DFT results

When MgScSn6 (space group P4/mmm) is calculated with LAK, the computed energy band gap is 0.00 eV.
We ran revTPSS on C40 TiSi2 (+0.5% uniaxial strain along [1-100]) and found that its D(E) averaged from about 0.2 eV below to about 0.2 eV above E_F is 0.394 states/eV per atom.
We ran GW (G₀W₀@r²SCAN) on Sr3MoO6 (space group C2/m) (-2.25% uniaxial strain along [010]) and found that its computed lowest direct band-gap energy E_dir is 4.181 eV.
When Sn2CdTe3 (space group C2/c) (on the lattice of Sn2GeTe3) is calculated with DFT (r2SCAN), the mean NN distance is 3.082 Å and the mean Cd-site bond distance (CN = 6) is 3.079 Å.
We ran N12-SX on MoC2 (space group P6/mmm) (on the lattice of MoB2) and found that its D(E) averaged from about 0.2 eV below to about 0.2 eV above E_F is 0.569 states/eV per atom and its average Fermi velocity is 7.786 10⁵ m/s.
We ran PBEsol+DMFT on WCrSi4C6 (space group P3m1) (+0.8% biaxial strain in the (0001) plane) and found that its largest screened d-shell local moment in the paramagnetic phase is 1.637 Bohr magnetons and its instantaneous d-shell moment (maximum over sites) is 2.351 Bohr magnetons.
We ran hybrid DFT (HSE06) on LiSb3O4Br2 (space group Amm2) (-2% biaxial strain in the (100) plane) and found that its longest Br bond length in the first coordination shell is 4.181 Å and its ε_⊥ (normal to the (100) plane) is 0.464 %.
We ran DFT (PBEsol) on CdHg4Se2Te3 (space group I-4m2) and found that its second-order elastic constant C44 is 19.54 GPa, its Poisson's ratio (Voigt–Reuss–Hill average) is 0.361, its longitudinal sound speed in the polycrystalline material is 2.910 km/s, its shear sound speed (polycrystalline) is 1.356 km/s and its elastic Debye temperature θ_D is 142.8 K.
We ran hybrid DFT (HSE06) on Ni12AlAs3 (space group P4/mmm) and found that its D(E) averaged from about 0.4 eV below to about 0.4 eV above E_F is 0.421 states/eV per atom.
When VMo2Se2Te4 (space group P3m1) (on the lattice of HfMo2Se2Te4) is calculated with rVV10, the net magnetic moment μ is 0.12 μB per atom.
When LiGe2As3 (space group Imm2) is calculated with DFT-LDA (remark: doubtful: it includes the strain energy of another functional's geometry), the E_f is -0.11 eV/atom.
When AgSbS16F6 (space group C2/c) (at 0.5 GPa) is calculated with r²SCAN+D3(BJ), the lowest Γ-point phonon frequency excluding acoustic modes (imaginary reported as negative) is 25.22 cm⁻¹.
When CsNa2TaSe3O (space group Cm) (at 3 GPa) is calculated with hybrid DFT (HSE06), the computed energy band gap is 3.55 eV.
When ZnIn2GeO6 (space group R3) is calculated with hybrid DFT (HSE06), the computed energy band gap is 3.25 eV.
When CdHgSTe (space group P3m1) (+1.5% biaxial strain in the (11-20) plane, other dimensions held) is calculated with WC, the computed energy band gap is 0.00 eV.
We ran DFT (r2SCAN) on rhombohedral Ba2BiTaO6 (at 4 GPa) and found that its photon energy at which the absorption coefficient reaches 10 μm⁻¹ is 3.569 eV, its R at 589 nm is 16.70 %, its RI at 589 nm is 2.382, its optical constant k at λ = 589 nm is 0.000, its RI at 193 nm is 2.047 and its optical constant k at λ = 193 nm is 1.578.
When CuIn3As2Se2 (space group P-4m2) is calculated with DFT (PBEsol), the second-order elastic constant C44 is 31.58 GPa, the Poisson's ratio (Voigt–Reuss–Hill average) is 0.323, the longitudinal sound speed in the polycrystalline material is 3.989 km/s, the shear sound speed (polycrystalline) is 2.041 km/s and the elastic Debye temperature θ_D is 229.2 K.
We ran MACE-MPA-0 (machine-learned potential) on BaZrTiO5 (space group C2/c) and found that its VRH shear modulus G is 38.49 GPa, its E_Hill is 101.8 GPa, its Poisson's ratio (Voigt–Reuss–Hill average) is 0.323, its longitudinal sound speed in the polycrystalline material is 5.663 km/s, its shear sound speed (polycrystalline) is 2.895 km/s and its elastic Debye temperature θ_D is 382.3 K.
When Tl3SeO4F (space group I4/mcm) is calculated with DFT-LDA, the E_f is -1.05 eV/atom.
We ran DFT (PBEsol) on LaFeO3 (space group Imma) (-1.6% biaxial strain in the (001) plane) and found that its net magnetic moment μ is 0.56 μB per atom. Experiment gives unstrained LaFeO3 (orthorhombic perovskite, Pnma) a saturation moment per atom of 0.0088 μB (single crystal, in a saturating field, weak ferromagnetic moment of canted antiferromagnet).
When Na3SF (space group Pm-3m) is calculated with TM, the E_f is -1.76 eV/atom.
When Pd2NiIn (space group P4/mmm) is calculated with DFT (PBEsol), the longitudinal sound speed in the polycrystalline material is 4.772 km/s, the shear sound speed (polycrystalline) is 2.296 km/s and the elastic Debye temperature θ_D is 313.8 K.
We ran PET-OMAD-S (machine-learned potential) on Nb2Ru (space group I4/mmm) and found that its VRH shear modulus G is 56.14 GPa, its E_Hill is 154.4 GPa, its second-order elastic constant C11 is 270.9 GPa, its second-order elastic constant C12 is 201.4 GPa, its second-order elastic constant C13 is 153.6 GPa and its second-order elastic constant C33 is 296.6 GPa.
We ran vdW-DF on ordered Cd0.8Hg0.2S (space group R-3m) and found that its D(E) averaged from about 0.2 eV below to about 0.2 eV above E_F is 0.209 states/eV per atom.